First-principles data

| Compound | Symmetry | Theory | E − E(P4/mmm order, 67% unlike pairs) [meV/atom] |
|---|---|---|---|
| RuPtAl2 | Cmcm | RPA@r2SCAN | 43.82 |